First-principles data

a-C$_{0.69}$Si$_{0.31}$ (2.896 g/cm3) | r²SCAN+rVV10 (remark: a learned potential made the glass; this method failed its lab check; its conductivities tend to be low) | Allen-Feldman thermal conductivity at 300 K 1.26 W/(m K) | thermal diffusivity at 300 K 0.593 mm²/s
a-Si$_{0.66}$Y$_{0.23}$P$_{0.11}$O$_{1.94}$ | r²SCAN+rVV10 (remark: a learned potential made the glass; this method failed its lab check; its conductivities tend to be low) | Allen-Feldman thermal conductivity at 300 K 0.720 W/(m K) | thermal diffusivity at 300 K 0.393 mm²/s
amorphous Sb57Se43 | r²SCAN+rVV10 (remark: a learned potential made the glass; this method failed its lab check; its conductivities tend to be low) | Allen-Feldman thermal conductivity at 300 K 0.176 W/(m K) | thermal diffusivity at 300 K 0.135 mm²/s
a-Si–N–H (77 at.% Si, 11 at.% N and 12 at.% H, 2.251 g/cm3) | r²SCAN+rVV10 (remark: a learned potential made the glass; this method failed its lab check; its conductivities tend to be low) | Allen-Feldman thermal conductivity at 300 K 0.672 W/(m K) | thermal diffusivity at 300 K 0.389 mm²/s
amorphous Si70Y24Al6 oxynitride with 50% N | r²SCAN+rVV10 (remark: a learned potential made the glass; this method failed its lab check; its conductivities tend to be low) | Allen-Feldman thermal conductivity at 300 K 0.931 W/(m K) | thermal diffusivity at 300 K 0.454 mm²/s
a-In$_{19}$Sb$_{49}$Te$_{32}$ | r²SCAN+rVV10 (remark: a learned potential made the glass; this method failed its lab check; its conductivities tend to be low) | Allen-Feldman thermal conductivity at 300 K 0.170 W/(m K) | thermal diffusivity at 300 K 0.138 mm²/s
a-Si$_{0.84}$Ti$_{0.16}$O$_{2}$ | r²SCAN+rVV10 (remark: a learned potential made the glass; this method failed its lab check; its conductivities tend to be low) | Allen-Feldman thermal conductivity at 300 K 0.924 W/(m K) | thermal diffusivity at 300 K 0.541 mm²/s
a-Ta$_{0.51}$Si$_{0.26}$Ti$_{0.23}$O$_{2.255}$ | r²SCAN+rVV10 (remark: a learned potential made the glass; this method failed its lab check; its conductivities tend to be low) | Allen-Feldman thermal conductivity at 300 K 0.705 W/(m K) | thermal diffusivity at 300 K 0.331 mm²/s